Computed values

PBE predicts that ZnAuLa₂ (No. 123) ((001) in-plane biaxial strain of +1.6%) (remark: doubtful) has an energy relative to the unstrained cell of 3.289 meV/atom.
HSEsol predicts that a sheet of V2MoReSeS7 (on the lattice of W2MoReSeS7) has a computed band gap of 1.2 eV.
SCAN predicts that HfZr2Ti3N6 (Cm) (-1.5% biaxial strain in the (001) plane) has a density of states within about 0.4 eV of the Fermi level of 0.349 states/eV per atom.
PET-OMat-S (machine-learned potential) predicts that InFeCrO4 (R3m) has a volume of 13 Å³/atom.
WC predicts that LiPdSi2 (Cmcm) has a density of states within about 0.2 eV of the Fermi level of 0.415 states/eV per atom.
r2SCAN+D3(BJ) gives zinc dichloride (ZnCl₂) (No. 137) a computed smallest direct gap of 4.408 eV.
PBEsol predicts that HfTiCrN₃ (No. 156) (uniaxial [0001] strain of -2.4%) has a net moment of 0.0 μB/atom.
GFN1-xTB (tight binding) predicts that WZ gallium(III) arsenide (uniaxial [11-20] strain of -1.5%) has an energy relative to the unstrained cell of 1.422 meV/atom and a uniaxial stress, positive in tension of -1.294 GPa.